Simulation summary

[DFT (r2SCAN)] Ca4MgSn3 [C2/c, No. 15]: DOS near E_F (about ±0.4 eV) = 0.613 states/eV per atom
[hybrid DFT (HSE06)] Ba2Mg6Ge3 [P31m, No. 157], Ga substituting for Ge (Ga_{Ge}), site fraction 1/9: DOS near E_F (about ±0.4 eV) = 0.321 states/eV per atom
[HISS] Al4Nb3C6 [R-3m, No. 166]: DOS near E_F (about ±0.4 eV) = 0.167 states/eV per atom
[hybrid DFT (HSE06)] SrAg3Ga2 [P-1, No. 2]: DOS near E_F (about ±0.4 eV) = 0.375 states/eV per atom
[r²SCAN+rVV10] Ir2CoNi [I4/mmm, No. 139], Pt substituting for Ni (Pt_{Ni}), site fraction 1/8: DOS near E_F (about ±0.4 eV) = 0.995 states/eV per atom, spin polarization ratio near the Fermi energy = 8.31 %, net μ_spin per cell = 32.17 μ_B, largest single-site spin moment (m_max) = 2.191 μ_B
[optPBE-vdW] Sc5Si3 [I4/mcm, No. 140]: DOS near E_F (about ±0.4 eV) = 1.023 states/eV per atom
[DFT (r2SCAN)] Te3As4 [R-3m, No. 166], P substituting for As (P_{As}) (3-fold site), site fraction 1/16 (remark: doubtful): DOS near E_F (about ±0.4 eV) = 0.228 states/eV per atom
[SOGGA] Hf2ZrTaS8 [C2/m]: DOS near E_F (about ±0.4 eV) = 0.303 states/eV per atom
[DFT (LDA)] Sc4NS [C2/m, No. 12], Cl substituting for N (Cl_{N}), site fraction 1/6: DOS near E_F (about ±0.4 eV) = 0.741 states/eV per atom
[optB88-vdW] Cu2Te (copper(I) telluride) [C2/m, No. 12], neutral Cu-site vacancy (V_{Cu}) (11-fold site), 24 atoms per supercell: DOS near E_F (about ±0.4 eV) = 0.268 states/eV per atom
[DFT-PBEsol] HfTi4Al2C3 [R-3m, No. 166], neutral Al-site vacancy (V_{Al}), 40 atoms per supercell: DOS near E_F (about ±0.4 eV) = 0.421 states/eV per atom
[DFT (r2SCAN)] beta-diniobium carbide [P-31m, No. 162], La substituting for Nb (La_{Nb}), x_La = 16.7%: DOS near E_F (about ±0.4 eV) = 0.595 states/eV per atom
[N12] Sc5Pt4Ga [P4/mmm, No. 123], Al substituting for Ga (Al_{Ga}), site fraction 1/4: DOS near E_F (about ±0.4 eV) = 0.642 states/eV per atom
[hybrid DFT (HSE06)] Pd3S [Cmcm, No. 63], Cd substituting for Pd (Cd_{Pd}) (10-fold site), site fraction 1/24: DOS near E_F (about ±0.4 eV) = 0.324 states/eV per atom
[r²SCAN+D3(BJ)] Ti4MoSi3 [Cmmm, No. 65], neutral Si-site vacancy (V_{Si}) (next to 1 Mo, 3 Si and 8 Ti), 32 atoms per supercell: DOS near E_F (about ±0.4 eV) = 0.724 states/eV per atom
[r²SCAN+D3(BJ)] HfZrTaS6 [P312, No. 149], neutral O interstitial (O_{i}), 27 atoms per supercell: DOS near E_F (about ±0.4 eV) = 0.308 states/eV per atom
[vdW-DF3-opt2] BaCa3Pd8 [P3m1, No. 156], neutral N interstitial (N_{i}), 36 atoms per supercell: DOS near E_F (about ±0.4 eV) = 0.451 states/eV per atom
[DFT (r2SCAN)] PdPtNi2Ge2 [P4mm, No. 99], Au substituting for Pd (Au_{Pd}), site fraction 1/4: DOS near E_F (about ±0.4 eV) = 0.279 states/eV per atom
[r²SCAN+SOC] W3Au [Pm-3n]: DOS near E_F (about ±0.4 eV) = 0.697 states/eV per atom
[BEEF-vdW] ZrVCuAgGa4 [Pmm2, No. 25] (remark: doubtful: a missing or small moment may come from starting with too little spin, or none): DOS near E_F (about ±0.4 eV) = 0.655 states/eV per atom
[r²SCAN+rVV10+SOC] Ta2Nb2TiC5 [R3m], neutral C vacancy (next to 3 Nb and 3 Ti), 40-atom cell: DOS near E_F (about ±0.4 eV) = 0.331 states/eV per atom
[BEEF-vdW] CsSnSb [C2/m, No. 12], neutral Sb-site vacancy (V_{Sb}), 36 atoms per supercell: DOS near E_F (about ±0.4 eV) = 0.224 states/eV per atom
[DFT-PBEsol] Mg3Ag4Al [I4/mmm, No. 139], Au substituting for Mg (Au_{Mg}) (14-fold site), x_Au = 3.7%: DOS near E_F (about ±0.4 eV) = 0.231 states/eV per atom
[DFT-PBEsol] Co5Cu2 [P3m1], Pt substituting for Co (site 10 of 10), 3.33% Pt: DOS near E_F (about ±0.4 eV) = 0.868 states/eV per atom, spin polarization ratio near the Fermi energy = -48.03 %, net μ_spin per cell = 45.45 μ_B, largest single-site spin moment (m_max) = 1.634 μ_B
[vdW-DF3-opt1] Pd4Cu3As [I4/mmm, No. 139], neutral Pd antisite on the As site (Pd_{As}), 32 atoms per supercell: DOS near E_F (about ±0.4 eV) = 0.420 states/eV per atom
[revTPSS] ZrPdTe4 [P-3m1], Hf substituting for Zr, 1 in 4: DOS near E_F (about ±0.4 eV) = 0.442 states/eV per atom
[DFT (r2SCAN)] Ni3O8 [R-3, No. 148] (remark: not the ground state): DOS near E_F (about ±0.4 eV) = 0.282 states/eV per atom, spin polarization ratio near the Fermi energy = 89.83 %, largest single-site spin moment (m_max) = 1.298 μ_B
[hybrid DFT (HSE06)] Hf6TiN7 [I4/mmm, No. 139], Zr substituting for Hf (Zr_{Hf}) (site 1 of 3), x_Zr = 8.33%: DOS near E_F (about ±0.4 eV) = 0.281 states/eV per atom
[r²SCAN+SOC] Ta5NbW6 [Immm, No. 71], neutral Ta-site vacancy (V_{Ta}) (site 1 of 3), 24 atoms per supercell: DOS near E_F (about ±0.4 eV) = 0.820 states/eV per atom
[optPBE-vdW] Y2Pd2Ga [P4/mbm, No. 127], neutral Pd-site vacancy (V_{Pd}), 30 atoms per supercell: DOS near E_F (about ±0.4 eV) = 0.627 states/eV per atom
[DFT (r2SCAN)] Ca2Nb2SnGe [Cmcm, No. 63]: DOS near E_F (about ±0.4 eV) = 0.595 states/eV per atom, mixing enthalpy with respect to I4/mmm CaNbGe and I4/mmm CaNbSn = 19.82 meV per atom
[DFT (LDA)] Hf4CoAg [P4/mmm], Cd substituting for Ag, 1 in 4: DOS near E_F (about ±0.4 eV) = 0.763 states/eV per atom, net μ_spin per cell = 0.003 μ_B, largest single-site spin moment (m_max) = 0.000 μ_B